Computed values

## added fluorine atom in amorphous Ta36Si14N50, in one cell, at the highest saddle of the easiest endless path, with nearby atoms Ta 2.05, Si 2.09, Ta 2.09, N 2.27, N 2.31, Ta 2.55 Å away, without zero-point energy
DFT (r2SCAN) results
remark: not checked against measurements; a most stable site has a host atom moved to another place, and a lower one may have been missed; for H in metallic glasses such barriers are mostly above the measured ones; a learned potential made the glass
activation energy of diffusion: 3.03 eV

## added boron atom in amorphous Ti42Si8N50, not ZPE-corrected, mean across cells
DFT (r2SCAN) results
remark: not checked against measurements; a most stable site has a host atom moved to another place, and a lower one may have been missed; the glass itself settled at a site, which makes this unsure; a cell of the glass isn't fully settled; the settled glass's own saddles weren't calculated, which makes the barrier unsure; an unconverged hop may be higher; for H in metallic glasses such barriers are mostly above the measured ones; a learned potential made the glass
activation energy of diffusion: 3.16 eV

## added carbon atom in amorphous W64B20N16, in a single cell, highest saddle point of the easiest unbounded migration path, W neighbours at 1.95, 1.97, 2.04, 2.48 Å, ZPE-uncorrected
DFT (r2SCAN) results
remark: not checked against measurements; a site's energy may be too low, if the glass itself settled; a most stable site has a host atom moved to another place, and a lower one may have been missed; for H in metallic glasses such barriers are mostly above the measured ones; a learned potential made the glass
activation energy of diffusion: 2.77 eV

## an extra Ar atom in amorphous Ti37Al27C36, in one cell, at the highest saddle of the easiest endless path, with nearby atoms Al 2.55, Al 2.60, Al 2.65, Al 2.85, Al 3.07, Al 3.11, Al 3.22, Ti 3.45, Ti 3.56 Å away, without zero-point energy
DFT (r2SCAN) results
remark: not checked against measurements; a site's energy may be too low, if the glass itself settled; a most stable site has a host atom moved to another place, and a lower one may have been missed; for H in metallic glasses such barriers are mostly above the measured ones; a learned potential made the glass
activation energy of diffusion: 2.92 eV